First-principles data

compound & system & method & remark & Si–N distance of the forming or breaking bond in the activated complex [Å] & Hf–O distance of the forming or breaking bond in the activated complex [Å] & Si–O distance of the forming or breaking bond in the activated complex [Å] & Hf–N distance of the forming or breaking bond in the activated complex [Å] \\
\hline
amorphous SiO$_2$ surface bearing 4.1 OH groups per nm² & reaction O-[C5H13O2Si]* + Hf(NMe2)4 → O-Hf(NMe2)3* + [C5H13O2Si]NMe2 (Hf(NMe2)4 = tetrakis(dimethylamido)hafnium) at a full inhibitor layer of trimethoxy(propyl)silane (bound by Si(nPr)(OMe)3 + H* → SiC5H13O2* + CH4O; 2.8 per nm²), 1.45 nm² surface unit cell & r2SCAN+rVV10 & one patch of a glass that a learned potential made; the slab has a lower form & 1.81 & 2.54 & 2.18 & 2.43 \\